KMgRuCl6 (P312) by r2SCAN+rVV10 => electron mass m* in the basal (ab) plane 24 m₀